We ran PET-OMat-S (machine-learned potential) on trigonal intermetallic RhRu2Ag (P3m1) and found that its formation energy per atom is 0.15 eV per atom. We ran PBE+D3(BJ) on trigonal Nb2Re2S3Se5 (P3m1) and found that its formation energy per atom is -0.59 eV per atom. We ran PBE on orthorhombic Ga2SiO5 (Pnma) and found that its formation energy per atom is -2.16 eV per atom. When Mg3F2Br4 (I4/mmm) is calculated with PET-MAD-S 1.6 (machine-learned potential), the formation energy per atom is -2.31 eV per atom. We ran PET-OMat-S (machine-learned potential) on trigonal Ge2SbGaS5 (P3m1) (remark: doubtful: it includes the strain energy of another functional's geometry) and found that its formation energy per atom is -0.28 eV per atom. When monoclinic ordered CdTe0.75S0.25 (Cm) is calculated with PET-OMat-S+D3(BJ) (machine-learned potential), the formation energy per atom is -0.41 eV per atom. We ran PBE on orthorhombic intermetallic ErMn2Ga2Al8 (Cmcm) and found that its formation energy per atom is -0.27 eV per atom. When hexagonal bismuth gallium oxide BiGaO3 (P63/mmc) is calculated with PBE, the formation energy per atom is -1.43 eV per atom.